Computed values

When an O atom (bonded to 3 In and 1 Ga; 2.55 Å from the defect) at an O vacancy holding one H (charge +1; as H on metal; the missing O was bonded to 3 In and 1 Ga; nearest metals In at 2.3 Å, In at 2.4 Å, Ga at 2.4 Å, In at 2.5 Å and Ga at 2.8 Å) in amorphous oxide with a metal composition of In:Ga:Zn = 2:3:1 is calculated with DFT-r2SCAN (remark: such values missed their lab check; a learned potential made the glass), the NQCC C_Q for ¹⁷O is 2.81 MHz and the asymmetry η_Q of the quadrupole coupling tensor is 0.29.
We ran HSE06 on r2SCAN geometries on an O atom (bonded to 4 In at 2.17 to 2.23 Å) in amorphous oxide with a metal composition of In:Ga:Zn = 3:2:1 (defect-free, melt-quenched sample 8) (remark: such values missed their lab check; a learned potential made the glass) and found that its NQCC C_Q for ¹⁷O is -2.23 MHz.
When an O atom (bonded to 1 Ga and 2 Zn; 3.33 Å from the defect) at an O vacancy with one H 2.4 Å away (charge -1; as H on metal; the missing O was bonded to 1 Ga and 3 Zn; the metals nearest to the vacant site are Zn at 1.6 Å, Ga at 1.8 Å, Zn at 2.0 Å, Zn at 2.5 Å and Zn at 3.5 Å) in amorphous oxide of Ga and Zn in the atomic ratio 1:2 is calculated with DFT-r2SCAN (remark: such values missed their lab check; a learned potential made the glass; metals trap two of the electrons, and in HSE06 such forms are almost never as stable as charge +1), the NQCC C_Q for ¹⁷O is 4.15 MHz and the asymmetry η_Q of the quadrupole coupling tensor is 0.39.
When an O atom (bonded to 2 In and 2 Zn; 3.64 Å from the defect) at interstitial H (charge +1; as a hydroxyl; nearest metals Ga at 2.5 Å, In at 2.5 Å, Ga at 2.8 Å, Zn at 2.9 Å and In at 2.9 Å) in amorphous oxide with a metal composition of In:Ga:Zn = 2:1:3 is calculated with HSE06 on r2SCAN geometries (remark: such values missed their lab check; a learned potential made the glass), the NQCC C_Q for ¹⁷O is 3.26 MHz.
When an O atom (bonded to 1 In and 2 Ga at 1.82 to 2.27 Å) in amorphous oxide of In and Ga in the atomic ratio 1:1 (defect-free, melt-quenched sample 6) is calculated with HSE06 on r2SCAN geometries (remark: such values missed their lab check; a learned potential made the glass), the NQCC C_Q for ¹⁷O is -4.16 MHz.
We ran LAK on r2SCAN geometries on an O atom (bonded to 3 Ga; 3.76 Å from the defect) at interstitial H (charge +1; as a hydroxyl; nearest metals Ga at 2.5 Å, Ga at 2.6 Å, In at 2.7 Å, Ga at 3.2 Å and Ga at 3.4 Å) in amorphous oxide of In and Ga in the atomic ratio 1:5 (remark: such values missed their lab check; a learned potential made the glass; includes a lasting rearrangement of the glass) and found that its NQCC C_Q for ¹⁷O is 4.71 MHz.
When an O atom (bonded to 4 Zn; 3.42 Å from the defect) at an O vacancy holding one H (charge -1; as H on metal; the missing O was bonded to 1 Ga and 3 Zn; nearest metals Ga at 1.7 Å, Zn at 1.8 Å, Zn at 2.3 Å, Zn at 2.6 Å and Zn at 3.1 Å) in amorphous oxide of Ga and Zn in the atomic ratio 1:5 is calculated with LAK on r2SCAN geometries (remark: such values missed their lab check; a learned potential made the glass; it may ionize in a larger cell; metals trap two of the electrons, and in HSE06 such forms are almost never as stable as charge +1), the NQCC C_Q for ¹⁷O is -1.52 MHz.
We ran LAK on r2SCAN geometries on an O atom (bonded to 4 In; 3.04 Å from the defect) at an O vacancy with one H 2.5 Å away (charge -1; as H on metal; the missing O was bonded to 2 In and 1 Ga; the metals nearest to the vacant site are In at 1.4 Å, Ga at 1.6 Å, In at 2.2 Å, In at 3.2 Å and In at 3.5 Å) in amorphous oxide with a metal composition of In:Ga:Zn = 10:1:1 (remark: such values missed their lab check; a learned potential made the glass; metals trap two of the electrons, and in HSE06 such forms are almost never as stable as charge +1) and found that its NQCC C_Q for ¹⁷O is -1.69 MHz.
When an O atom (bonded to 2 Ga and 1 Zn; 2.61 Å from the defect) at an O vacancy (charge +2; the missing O was bonded to 2 Ga and 1 Zn; nearest metals Ga at 2.0 Å, Zn at 2.5 Å, Zn at 3.1 Å, Ga at 3.2 Å and Zn at 3.4 Å) in amorphous oxide with a metal composition of In:Ga:Zn = 1:3:6 is calculated with LAK on r2SCAN geometries (remark: such values missed their lab check; a learned potential made the glass; includes a lasting rearrangement of the glass), the NQCC C_Q for ¹⁷O is 4.68 MHz.
When an O atom (bonded to 2 In and 2 Zn at 1.97 to 2.27 Å) in amorphous oxide of In and Zn in the atomic ratio 1:3 (defect-free, melt-quenched sample 5) is calculated with DFT-r2SCAN (remark: such values missed their lab check; a learned potential made the glass), the NQCC C_Q for ¹⁷O is -2.48 MHz and the asymmetry η_Q of the quadrupole coupling tensor is 0.66.
We ran DFT-r2SCAN on an O atom (bonded to 1 In, 1 Ga and 1 Zn at 1.81 to 2.12 Å) in amorphous In-Ga-Zn oxide (In:Ga:Zn = 1:4:1) (defect-free, quenched sample 6) (remark: such values missed their lab check; a learned potential made the glass) and found that its NQCC C_Q for ¹⁷O is 5.39 MHz and its asymmetry η_Q of the quadrupole coupling tensor is 0.40.
We ran DFT-r2SCAN on an O atom (neighbours Ga at 1.84 Å (which has 4 O), Ga at 2.05 Å (5 O), In at 2.21 Å (6 O), In at 2.43 Å (6 O); 2.68 Å from the defect) at an O vacancy (charge 0; the missing O was bonded to 1 In and 2 Ga; nearest metals Ga at 1.5 Å, In at 2.1 Å, Ga at 2.1 Å, In at 3.0 Å and In at 3.5 Å) in amorphous oxide of In and Ga in the atomic ratio 2:1 (remark: such values missed their lab check; a learned potential made the glass; the sign means little, as η is near 1) and found that its NQCC C_Q for ¹⁷O is 3.66 MHz and its asymmetry η_Q of the quadrupole coupling tensor is 0.92.
We ran DFT-r2SCAN on an O atom (bonded to 2 Ga and 1 Zn; 3.95 Å from the defect) at an O vacancy (charge 0; the missing O was bonded to 2 In and 2 Zn; nearest metals In at 1.9 Å, In at 1.9 Å, Zn at 2.2 Å, Zn at 2.3 Å and Ga at 3.4 Å) in melt-quenched amorphous InGaZnO4 (quench rate 3 K/ps) (remark: such values missed their lab check; a learned potential made the glass) and found that its NQCC C_Q for ¹⁷O is 4.93 MHz and its asymmetry η_Q of the quadrupole coupling tensor is 0.42.
When an O atom (bonded to 2 Ga and 1 Zn; 3.90 Å from the defect) at interstitial H (charge -1; as a hydroxyl; nearest metals Zn at 2.5 Å, Ga at 2.5 Å, Ga at 2.5 Å, Ga at 2.6 Å and Ga at 2.8 Å) in amorphous oxide of Ga and Zn in the atomic ratio 5:1 is calculated with HSE06 on r2SCAN geometries (remark: such values missed their lab check; a learned potential made the glass; metals trap two of the electrons; includes a lasting rearrangement of the glass), the NQCC C_Q for ¹⁷O is 5.50 MHz.
When an O atom (bonded to 2 Ga and 1 Zn; 2.76 Å from the defect) at interstitial H (charge +1; as a hydroxyl; nearest metals Zn at 2.4 Å, Zn at 2.4 Å, Zn at 2.5 Å, Zn at 2.7 Å and In at 2.7 Å) in amorphous In-Ga-Zn oxide (In:Ga:Zn = 1:1:4) is calculated with HSE06 on r2SCAN geometries (remark: such values missed their lab check; a learned potential made the glass), the NQCC C_Q for ¹⁷O is 4.71 MHz.
We ran DFT-r2SCAN on an O atom (bonded to 1 Ga and 2 Zn at 1.86 to 2.04 Å) in amorphous oxide of Ga and Zn in the atomic ratio 1:1 (defect-free, melt-quenched sample 4) (remark: such values missed their lab check; a learned potential made the glass) and found that its NQCC C_Q for ¹⁷O is 4.30 MHz and its asymmetry η_Q of the quadrupole coupling tensor is 0.47.
When an O atom (bonded to 1 In, 1 Ga and 1 Zn; to 1 In, 1 Ga and 2 Zn without the defect; 3.27 Å from the defect) at an O vacancy holding one H (charge +1; as H on metal; the missing O was bonded to 1 In, 1 Ga and 2 Zn; nearest metals Ga at 1.8 Å, Zn at 2.2 Å, In at 2.5 Å, Zn at 2.9 Å and Ga at 3.2 Å) in amorphous oxide with a metal composition of In:Ga:Zn = 1:1:2 is calculated with HSE06 on r2SCAN geometries (remark: such values missed their lab check; a learned potential made the glass), the NQCC C_Q for ¹⁷O is 5.65 MHz.
When an O atom (bonded to 2 In and 1 Ga; 3.02 Å from the defect) at an O vacancy holding one H (charge -1; as H on metal; the missing O was bonded to 3 Ga; nearest metals Ga at 2.0 Å, Ga at 2.0 Å, Ga at 2.6 Å, In at 3.2 Å and Ga at 3.3 Å) in amorphous oxide of In and Ga in the atomic ratio 1:2 is calculated with LAK on r2SCAN geometries (remark: such values missed their lab check; a learned potential made the glass; metals trap two of the electrons, and in HSE06 such forms are almost never as stable as charge +1), the NQCC C_Q for ¹⁷O is 5.06 MHz.
When an O atom (bonded to 3 In; 3.46 Å from the defect) at an O vacancy (charge +2; the missing O was bonded to 3 In; nearest metals In at 2.3 Å, In at 2.5 Å, In at 3.2 Å, In at 3.6 Å and In at 3.7 Å) in amorphous oxide of In and Zn in the atomic ratio 5:1 is calculated with DFT-r2SCAN (remark: such values missed their lab check; a learned potential made the glass; includes a lasting rearrangement of the glass), the NQCC C_Q for ¹⁷O is -4.08 MHz and the asymmetry η_Q of the quadrupole coupling tensor is 0.80.
We ran HSE06 on r2SCAN geometries on an O atom (bonded to 2 Ga and 1 Zn at 1.81 to 1.95 Å) in amorphous Ga-Zn oxide (Ga:Zn = 2:1) (defect-free, quenched sample 4) (remark: such values missed their lab check; a learned potential made the glass) and found that its NQCC C_Q for ¹⁷O is 6.55 MHz.
We ran HSE06 on r2SCAN geometries on an O atom (bonded to 2 In and 1 Ga; 2.65 Å from the defect) at interstitial H (charge +1; as a hydroxyl; nearest metals Ga at 2.2 Å, In at 2.6 Å, In at 3.0 Å, Ga at 3.1 Å and In at 3.2 Å) in amorphous oxide of In and Ga in the atomic ratio 3:1 (remark: such values missed their lab check; a learned potential made the glass) and found that its NQCC C_Q for ¹⁷O is 4.57 MHz.
We ran LAK on r2SCAN geometries on an O atom (bonded to 3 In and 1 Ga; 3.52 Å from the defect) at an O vacancy holding one H (charge -1; as H on metal; the missing O was bonded to 1 In, 1 Ga and 2 Zn; nearest metals Ga at 2.0 Å, Zn at 2.1 Å, Zn at 2.1 Å, In at 2.5 Å and Ga at 3.3 Å) in amorphous In-Ga-Zn oxide (In:Ga:Zn = 3:1:2) (remark: such values missed their lab check; a learned potential made the glass; it may ionize in a larger cell; metals trap two of the electrons, and in HSE06 such forms are almost never as stable as charge +1) and found that its NQCC C_Q for ¹⁷O is -1.34 MHz.
We ran HSE06 on r2SCAN geometries on an O atom (bonded to 2 In and 2 Zn; 3.93 Å from the defect) at an O vacancy with one H 2.0 Å away (charge -1; as H on metal; the missing O was bonded to 3 In and 1 Zn; the metals nearest to the vacant site are Zn at 1.5 Å, In at 2.0 Å, In at 2.3 Å, In at 2.8 Å and In at 3.0 Å) in amorphous oxide of In and Zn in the atomic ratio 1:1 (remark: such values missed their lab check; a learned potential made the glass; it may ionize in a larger cell; metals trap two of the electrons, and in HSE06 such forms are almost never as stable as charge +1) and found that its NQCC C_Q for ¹⁷O is 2.85 MHz.
We ran HSE06 on r2SCAN geometries on an O atom (bonded to 3 In and 1 Zn; 3.19 Å from the defect) at an O vacancy (charge +2; the missing O was bonded to 2 In and 2 Zn; nearest metals Zn at 2.0 Å, In at 2.2 Å, Zn at 2.3 Å, In at 2.4 Å and In at 3.6 Å) in amorphous In-Zn oxide (In:Zn = 2:1) (remark: such values missed their lab check; a learned potential made the glass; includes a lasting rearrangement of the glass) and found that its NQCC C_Q for ¹⁷O is 3.75 MHz.